Calculated properties

Crystal & System & Method & Remark & Stable charge state q for E$_F$ anywhere in the Si$_{0.75}$Ge$_{0.25}$ band gap [e] \\
\hline
a Si dangling bond (backed by three O) with Sb in place of the Si near the interface of SiO2 on Si0.75Ge0.25(001) strained to Si & 3.6 Å into the amorphous SiO2 from interface 2 & HISS & one site in one model; shallow levels aren't counted & 0.00 \\